Simulation summary

| Compound | System | Theory | Remark | Result |
|---|---|---|---|---|
| the reaction NH3* → NH2* + H* on Al/Ni-terminated NiAl(110) | - | harmonic transition-state theory on optB88-vdW//rev-vdW-DF2 | the same calculation in rev-vdW-DF2 missed its lab check on barriers | decadic logarithm of the forward rate coefficient in s⁻¹ at 200 °C 2.3; decadic logarithm of the forward rate coefficient in s⁻¹ at 300 °C 4.0; decadic logarithm of the forward rate coefficient in s⁻¹ at 400 °C 5.3; log10(k_rev/s⁻¹) at 300 °C, per site at unit coverages 4.9; log10 of the reactive sticking coefficient at 300 °C -4.0 |
| gas-phase dissociation SiCl2(OiPr) → SiCl2 + OiPr | - | r2SCAN-D4//ωB97X-D3(BJ) | not checked against measurements | bond dissociation energy at 0 K 3.22 eV |
| gaseous SiF3(NHMe) | name: trifluoro(methylamino)silane | binary-encounter-Bethe (BEB) theory on Hartree-Fock orbitals with an ωB97M-V threshold | not checked against measurements | total ionisation cross section σ_ion for 100 eV electrons 9.40 Å²; total ionisation cross section σ_ion for 200 eV electrons 8.26 Å²; total ionisation cross section σ_ion for 500 eV electrons 5.27 Å²; total ionisation cross section σ_ion for 1000 eV electrons 3.31 Å² |
| system of two uncharged Al atoms in free space | best candidate found for the electronic ground state | scalar-relativistic r2SCAN | - | energy of the highest occupied orbital at an internuclear distance of 1.4 Å -5.18 eV; energy of the highest occupied orbital at an internuclear distance of 1.5 Å -5.23 eV; energy of the highest occupied orbital at an internuclear distance of 1.6 Å -5.29 eV; energy of the highest occupied orbital at an internuclear distance of 1.8 Å -5.32 eV; energy of the highest occupied orbital at an internuclear distance of 2 Å -4.94 eV; energy of the highest occupied orbital at an internuclear distance of 2.2 Å -4.65 eV |